Calculated properties

aqueous conversion of [Bi(C2H7NO)(OH)(H2O)3]²⁺ (pentagonal pyramidal, singlet, ligand bound by 1 alcohol OH and 1 amine N, protonated at coordinated alcohol O) to [Bi(C2H6NO)(H2O)5]²⁺ (pentagonal bipyramidal, singlet, ligand bound by 1 alcohol O and 1 amine N), balanced by liquid water; ligand, in any protonation state: ethanolamine by ωB97M-V/SMD//B3LYP-D4 with no outer waters (remark: not checked against measurements) -> standard Gibbs energy change at 25 °C 8.2 kJ/mol
w-AlN, Li incorporated on the Al sublattice next to Mg incorporated on the Al sublattice, charge -1, spin 1, about Cs symmetry, nucleus: N with 2 Al at 1.85 Å, 1 Mg at 2.02 Å and 1 Li at 2.15 Å, with the most spin by r2SCAN on HSE06 geometries (remark: in a test radical the isotropic part was over 25% off the all-electron value) -> isotropic ¹⁴N hyperfine coupling a 20.1 MHz, axial ¹⁴N hyperfine coupling b (A∥ = a + 2b) 16.5 MHz
Re interstitial in a-Ta<sub>50</sub>Si<sub>20</sub>N<sub>30</sub>, geometry-optimized from the largest cavities, site average by r2SCAN (remark: this method missed its lab check; a learned potential made the glass; single hops understate the barrier to diffusion) -> barrier of the easiest single hop 1.26 eV
Ta_Al at the Σ3 (111)[1-10] STGB in CsCl-type NiAl, one impurity atom per 0.57 nm² by r2SCAN (remark: not checked against measurements; the fracture surfaces are metastable) -> Rice-Wang change in the work of separation per solute atom (negative if embrittling) (solute left where the cleavage finds it) 1.22 eV, change in the work of separation per area (solute left where the cleavage finds it) 0.34 J/m², free-surface segregation energy from a substitutional site in bulk NiAl (negative if bound) (solute left where the cleavage finds it) 0.50 eV
entrance-channel complex of the gas-phase CoCl<sub>2</sub> + CH<sub>3</sub>OH → Co(CH<sub>3</sub>O)Cl + HCl protolysis, quartet state by ωB97M-V//ωB97X-D3(BJ) (remark: not checked against measurements) -> enthalpy at 298 K relative to the separated reactants -89.2 kJ/mol
Te1 Zn1 [#216], pure shear stress on the (111) plane in the [11-2] direction by r2SCAN -> distance between the Zn-Te neighbours that the load stretches most (at 57.8% shear strain) 2.923 Å
a-GaZnO (Ga:Zn = 5:1), O atom (bonded to 2 Ga and 1 Zn; 2.82 Å from the defect) at an O vacancy with one H 2.2 Å away (charge -1; as H on metal; the missing O was bonded to 2 Ga and 1 Zn; the metals nearest to the vacant site are Ga at 1.4 Å, Ga at 1.6 Å, Zn at 2.4 Å, Ga at 2.7 Å and Zn at 3.1 Å) by r2SCAN (remark: such values missed their lab check; a learned potential made the glass; metals trap two of the electrons) -> quadrupole coupling C_Q of ¹⁷O 5.35 MHz, field-gradient asymmetry η 0.69
amorphous Al<sub>2</sub>O<sub>3</sub> surface at a coverage of 7.2 OH per nm², C atom (bonded to 3 H and C; 5.3 Å above the adsorbate-free surface's top heavy atom; one of 3 alike) of intact adsorbed Zr(NEtMe)4, coverage 0.45 × 10¹⁴ cm⁻² by r2SCAN on r2SCAN+rVV10 geometries (remark: one small patch, and a learned potential made the glass; the surface is metastable, as it has a lower form; at best metastable, as a reacted form is lower; a bond of the surface opens) -> Bader charge of C (ground state) 0.04 e, Bader charge of C (with the core hole, counting its charge) -1.08 e, adsorbate's gain of Bader electrons with the core hole (which overstates the charge transfer) 0.08, range of the initial-state C 1s shifts over the like atoms (highest less lowest) 0.11 eV
clean Ru(0001), band of the symmetric C-H stretch of CH2 bonded to O and Ru (one mode per cell) at the reacting site after the step OMe* → H2C=O* + H* (earlier: OMe is adsorbed alone), simulation cell of 1.0 nm² by PBEsol (remark: the product may have lower forms) -> mean length of the stretching bonds 1.107 Å
a-InGaZnO (In:Ga:Zn = 1:3:2), O atom (bonded to 2 Ga and 1 Zn; 3.46 Å from the defect) at interstitial H (charge +1; as a hydroxyl; nearest metals Ga at 2.5 Å, Ga at 2.5 Å, Ga at 3.3 Å, Zn at 3.4 Å and Ga at 3.5 Å) by LAK on r2SCAN geometries (remark: such values missed their lab check; a learned potential made the glass) -> quadrupole coupling C_Q of ¹⁷O 5.32 MHz
the reaction SiH2I2* → SiHI2* + H* on Ni/Si-terminated NiSi(111) precovered with 5.2 I per nm², 1.16 nm² cell by r2SCAN+rVV10//rev-vdW-DF2 (remark: the same calculation in rev-vdW-DF2 missed its lab check on clean surfaces' barriers; the layer rearranges into a higher form than its reference, and a lower one may exist; an adsorbed state may be short-lived) -> reverse activation barrier from the separately adsorbed products 0.79 eV
gaseous FeBr2(CO)2, name: dibromodicarbonyliron by binary-encounter-Bethe (BEB) theory on G0W0 levels//ωB97X-D3(BJ) (remark: not checked against measurements) -> electron-impact ionization rate coefficient (Maxwellian electrons, kT = 2 eV) 5.6e-16 m³/s, electron-impact ionization rate coefficient (Maxwellian electrons, kT = 3 eV) 4.3e-15 m³/s, electron-impact ionization rate coefficient (Maxwellian electrons, kT = 5 eV) 2.6e-14 m³/s, electron-impact ionization rate coefficient (Maxwellian electrons, kT = 10 eV) 1.2e-13 m³/s
amorphous In-Ga-Zn oxide (In:Ga:Zn = 3:2:1), O atom (neighbours Ga at 1.81 Å (which has 4 O), In at 2.10 Å (5 O), In at 2.18 Å (5 O), In at 2.61 Å (6 O)), defect-free, quenched sample 1, 1 eV broadening, energy scale calibrated to ZnO's measured peak by r2SCAN with half a core hole (remark: such values missed their lab check; a learned potential made the glass) -> onset of the O K-edge absorption (where the cross-section reaches 0.25 Mb) 531.77 eV, centroid of the O K-edge absorption (over 528 to 548 eV) 538.95 eV, peak energy of the O K-edge absorption (1st of 4 peaks) 533.7 eV, peak energy of the O K-edge absorption (2nd of 4 peaks) 536.8 eV, peak energy of the O K-edge absorption (3rd of 4 peaks) 540.1 eV, peak energy of the O K-edge absorption (4th of 4 peaks) 542.7 eV
the aqueous cleavage of the Si-O bond of Si(C(CH3)3)(OH)2-OSiH3 (a cluster model of a low-k film or a silane's monolayer) by water, 3 further explicit waters, in pure water, associative path by ωB97M-V/C-PCM//B3LYP-D4 (remark: this method missed its lab check; in ωB97M-V/SMD it lies below a neighboring minimum, so is no barrier from that side) -> Gibbs energy of the first transition state relative to the separated reactants (Si-O forms and 2 H transfers, 25 °C) 121.4 kJ/mol, Gibbs energy of the second transition state relative to the separated reactants (Si-O breaks and H transfer, 25 °C) 123.4 kJ/mol
baddeleyite-type HfO<sub>2</sub>, S incorporated on the O sublattice next to Sn incorporated on the Hf sublattice, charge -1, spin 1/2, on the O site with 3 Hf at a mean 2.08 Å, about C1 symmetry, nucleus: O with 3 Hf at 2.09 to 2.24 Å and 1 Sn at 2.13 Å, 2.13 Å from the atom with the most spin by HSE06 (remark: this charge is never the stable one) -> principal ¹⁷O hyperfine value (smallest in size) -77.6 MHz, principal ¹⁷O hyperfine value (middle in size) -77.9 MHz, principal ¹⁷O hyperfine value (largest in size) -105 MHz, core-polarization part of the isotropic ¹⁷O hyperfine coupling 6.06 MHz
an extra Rh atom in amorphous Ta2O5, charge 0, mean over cells' lowest sites by r2SCAN (remark: a learned potential made the glass) -> Bader charge of Rh 0.36 e, net spin moment 1 μB
gas-phase reaction Ir(hfac)(CO) + CH<sub>3</sub>OH → IrH(CH<sub>3</sub>O)(hfac)(CO), hfac: hexafluoroacetylacetonate by PBE0-D3(BJ)//ωB97X-D3(BJ) (remark: the same calculation in ωB97M-V missed its lab check on activation energies) -> activation enthalpy at 298 K (from separated reactants, singlet path) -58.4 kJ/mol
Ga1 In1 O4 Zn1 [#10], Li incorporated on the Zn sublattice next to N incorporated on the O sublattice, cation-ordered structure, O site coordinated by 2 Ga + 2 Zn (mean distance 2.03 Å), total magnetic moment 1 μB for q = +1 and 0 μB for q = 0 by DD-r2SCAN (remark: one charge is never the lowest (negative U); such barriers missed their lab check, and real ones can be far lower) -> classical capture barrier from the configuration-coordinate curves (electron capture at charge +1) 0.01 eV, Marcus capture barrier (electron capture at charge +1) 0.02 eV, Marcus capture barrier (hole capture at charge 0) 0.07 eV
cubic diamond (C), substitutional B dopant next to a native C interstitial, charge 0, spin 1/2, about Cs symmetry, nucleus: C with 2 C at 1.25 to 1.35 Å and 1 B at 1.54 Å, part of the defect and with the most spin by r2SCAN on HSE06 geometries (remark: in a test radical the isotropic part was over 25% off the all-electron value) -> isotropic ¹³C hyperfine coupling a 147 MHz, axial ¹³C hyperfine coupling b (A∥ = a + 2b) 80.7 MHz
hydroxylated bixbyite In<sub>2</sub>O<sub>3</sub>(111) substrate with 3.4 × 10¹⁴ bridging OH groups/cm², Ga atom (in C2H6GaO; bonded to O and C, and to 2 O of the surface) of the adsorbed product of the step O-GaEt2* + H2O → O-GaEt(OH)* + C2H6 (earlier: GaEt3 binds at O-H and loses Et as C2H6), coverage 0.56 × 10¹⁴ cm⁻² by HSE06 ΔSCF on r2SCAN+rVV10 geometries (remark: its lab check passed, but had no case like this; its calibration, in a metal, may not carry over; the product may have lower forms) -> core-level Ga 2p3/2 binding energy (from the vacuum level of the adsorbate-free surface, calibrated to one measured line) 1121.52 eV
Nb2N [P-31m], interstitial Na by r2SCAN (remark: not checked against measurements) -> solution energy (against bulk Na) 7.65 eV
gaseous VHEt3, name: triethylhydridovanadium by ωB97M-V//ωB97X-D3(BJ) -> change in the cation's energy on relaxing from the neutral's geometry (the cation is rearranged) -2.01 eV, change in the anion's energy on relaxing from the neutral's geometry -0.54 eV
Sc solute atom at the Σ9 (221) symmetric tilt grain boundary about the [1-10] axis in body-centred cubic Mo, one impurity atom per 0.89 nm² by r2SCAN (remark: not checked against measurements) -> free-surface segregation energy from a substitutional site in bulk Mo (negative if bound) (solute at its most stable site on either fracture surface) -1.65 eV
a-InGaZnO (In:Ga:Zn = 1:1:2), In atom (bonded to 6 O; 3.05 Å from the defect) at interstitial H (charge -1; as a hydroxyl; nearest metals Zn at 2.2 Å, In at 2.4 Å, Zn at 2.4 Å, Zn at 2.7 Å and Zn at 3.0 Å) by r2SCAN (remark: such values missed their lab check, which had only other elements; a learned potential made the glass; it may ionize in a larger cell; metals trap two of the electrons, and in HSE06 such forms are almost never as stable as charge +1) -> quadrupole coupling C_Q of ¹¹⁵In 145 MHz, field-gradient asymmetry η 0.25
short-circuited Mo(110)/Pca2_1-Hf<sub>0.5</sub>Zr<sub>0.5</sub>O<sub>2</sub>(001)/Mo(110) heterostructure, 8 cation planes thick, ordered alloy, bcc Mo strained to fit the film, abrupt single-domain model, polarization counted from cubic fluorite, with 1/2 F added for each outermost cation at its top interface, at the top electrode by PBEsol with a finer k-mesh on r2SCAN+rVV10 geometries (remark: the same calculation in r2SCAN+rVV10 missed its lab check; includes any change in the interface's bonding) -> change in the electron barrier on polarization switching (pointing away from the electrode minus toward it) -0.47 eV
α-cristobalite SiO2(101) with 4.9 single silanols per nm², C atom (in a molecule with no bond to the surface; bonded to 3 H and C; one of 4 alike) of intact adsorbed Ni(acac)2, coverage 0.61 per nm² by HSE06 ΔSCF on r2SCAN+rVV10 geometries (remark: not checked against measurements) -> core-level C 1s binding-energy shift (relative to C bonded to 3 H and C in gaseous Ni(acac)2) 0.23 eV
GaAs [F-43m], Cu on Ga's site at the perfect screw dislocation, Burgers vector 1/2⟨110⟩, line along ⟨110⟩, core structure: glide set, reconstructed with a double period, one defect per 16.0 Å of line by HSE06 on r2SCAN geometries (remark: not checked against measurements) -> most stable charge state (at the core, Fermi level at mid-gap) 0.00 e, most stable charge state (in the bulk, Fermi level at mid-gap) -2 e, transition level above the bulk valence band (0/-2, at the core) 0.84 eV, transition level above the bulk valence band (0/-1, in the bulk) 0.12 eV, transition level above the bulk valence band (-1/-2, in the bulk) 0.49 eV
Cl-Si(100)(2×1) with one Si-Cl bond on each dimer atom, one impact of a neutral 5 eV Cl atom, incident along the surface normal, aim point 0.1 Å from the topmost Si, trajectory 0.75 Å from Cl (1.9 Å above the top) and 0.10 Å from a top Si, T = 0 K by RPBE on r2SCAN geometries (remark: not checked against measurements; one trajectory, not a mean) -> lasting energy change (of the relaxed slab holding the Cl and whatever left it, at rest, over the untouched slab and the free projectile) -0.57 eV
Si–Si bond rupture in aqueous medium with HF as the etching species (silicon represented by the cluster SiH(SiH<sub>3</sub>)<sub>2</sub>–SiH<sub>3</sub>), 6 additional explicit water molecules, 1 M etchant, direct pathway without adduct formation by ωB97M-V/SMD//B3LYP-D4 (remark: this method missed its lab check; the change with temperature is unreliable) -> Gibbs energy barrier at 80 °C (largest rise from the reactants or any minimum reached first) 126.4 kJ/mol, log10 of the Eyring rate per bond in s⁻¹ (80 °C, 1 mol/L of etchant) -5.8
clean InP(110), etch step *PH2 + *PH → *P + PH3(g) (PH3 forming from PH2 and a neighbouring PH; once the site has reacted with 3 HF), cell area 1.47 nm² by RPBE//r2SCAN+rVV10 (remark: not checked against measurements; other bonds change too; the initial surface may have a lower form; the reference surface relaxed to a lower form) -> reaction energy (to the separated products, at the best site found) 0.71 eV
free-standing (100) slab of polar orthorhombic (Pca21) Hf<sub>0.5</sub>Zr<sub>0.5</sub>O<sub>2</sub> with 6 cation layers, c as the polar axis, Hf and Zr alternating plane by plane, 1 O removed from each face of the 26 Å² slab cell with 2 Cl added for each one by r2SCAN+rVV10 (remark: not checked against measurements) -> change from the bulk in the spacing between cation layers 1 and 2 (counted from the polarization's positive face) -5.4 %, change from the bulk in the spacing between cation layers 2 and 3 (counted from the polarization's positive face) -0.7 %, change from the bulk in the spacing between cation layers 3 and 4 (counted from the polarization's positive face) -0.3 %, change from the bulk in the spacing between cation layers 4 and 5 (counted from the polarization's positive face) -0.7 %, change from the bulk in the spacing between cation layers 5 and 6 (counted from the polarization's positive face) -4.8 %
corundum-type Ga<sub>2</sub>O<sub>3</sub>, Cu incorporated on the Ga sublattice, neutral charge state, spin moment 2 μ<sub>B</sub>, defect density 1×10²⁰ cm⁻³ by HSE06 (partly with r2SCAN force constants) + T-matrix and Boltzmann transport (remark: the same calculation in r2SCAN missed its lab check; leaves out scattering by the defect's spin or reorientation) -> mean phonon-defect scattering rate from the mass change alone (1.5 THz) 0.0020 ns⁻¹, mean phonon-defect scattering rate from the mass change alone (2 THz) 0.0072 ns⁻¹, mean phonon-defect scattering rate from the mass change alone (3 THz) 0.053 ns⁻¹, mean phonon-defect scattering rate from the mass change alone (4 THz) 0.37 ns⁻¹, mean phonon-defect scattering rate from the mass change alone (6 THz) 0.81 ns⁻¹, mean phonon-defect scattering rate from the mass change alone (8 THz) 1.1 ns⁻¹